At the DD-RSH-CAM level, Sn on Ca's site in CaSn(BO3)2 (space group R-3) (remark: further charges may be stable) shows a (2+/0) defect level above the top of the valence band of 4.17 eV and a (2+/0) defect level below the bottom of the conduction band of 3.82 eV. At the r²SCAN level, the (001) surface of Ba2CaCu2HgO6 (space group P4/mmm) (ending in Hg over O, from the bulk band edges) shows an electron affinity χ of 4.48 eV. At the r2SCAN+rVV10 level, a randomly substituted solid solution of (Bi0.375Sb0.625)2S3 (space group #62) shows an alloy formation energy relative to the end members of 0.5 meV per atom, an Ω (regular solution model) of 0.005 eV per shared site, a mass per unit volume of 5.40 g/cc and a (V − V_Vegard)/V_Vegard of 0.2 %. At the r2SCAN with HSE06 band edges level, Ga vacancy in wurtzite GaAs (space group P63mc) (in the growth that favours it most) (remark: further charges may be stable) shows a formation energy with the Fermi level at midgap of 2.16 eV. According to r²SCAN, a pair of Lu_Nb and Nb_Lu antisite defects in M-fergusonite LuNbO4 (charge: 0) has a total energy change on exchanging the positions of two nearby atoms of 2.25 eV. At the HSE06 level, SnO (010) (space group #31) (top layer Sn, then O, from the bulk band edges) shows an electron affinity χ of 3.21 eV. Experiment gives SnO (P4/nmm) an electron affinity of 3.8 eV (printed film about 4 nm thick, UPS). At the HSE06 level, a chlorine atom occupying an oxygen lattice site in Lu2SiO5 (space group #14) (site 4e at 0.29 0.06 0.3) shows a (+/-) defect level above the top of the valence band of 4.98 eV and a (+/-) defect level below the bottom of the conduction band of 1.37 eV. According to r2SCAN+rVV10 with HSE06 band edges, a chlorine atom occupying a selenium lattice site in InGeSe (space group #166) (in the growth that favours it most) has a defect formation energy of the +1 charge state for EF at the valence band edge of 0.26 eV, a defect formation energy of the 0 charge state for EF at the valence band edge of 1.00 eV and a defect formation energy of the -1 charge state for EF at the valence band edge of 2.01 eV. According to r2SCAN with HSE06 band edges, a nitrogen atom occupying an oxygen lattice site in Na14Cd2O9 (space group #147) (site 6g at 0.04 0.69 0.66) has a zero-phonon transition energy for hole capture by the q = -1 defect of 2.56 eV, a relaxation energy E_rel (hole capture, initial charge -1) of 0.65 eV, a ⟨ħω⟩ (h⁺ capture, initial q = -1) of 44 meV, a lower-bound Huang-Rhys factor for capture of a hole by the defect with charge -1 of 14.7, a ΔEb (classical, nonradiative hole capture, q = -1) of 1.42 eV and a vertical emission energy for radiative hole capture by the -1 state of 1.91 eV. At the r²SCAN level, the (101) surface of Li2CaGeO4 (space group I-42m) (ending in half a plane of Ca over O) shows a vertical relaxation of surface calcium (negative towards the centre of the slab) of -0.32 Å. At the r²SCAN level, Ti2Pd2InBi (001) (space group #122) (top layer a half layer of Pd, then Ti2InBi) shows a vertical relaxation of surface palladium (negative towards the centre of the slab) of -0.27 Å. At the r2SCAN with HSE06 band edges level, a vacant oxygen site in La2Ti2SiO9 (space group #12) (site 8j at 0.16 0.26 0.48) (remark: further charges may be stable) shows a number of unpaired electrons (q = +2) of 0.00 and a number of unpaired electrons (q = +1) of 1.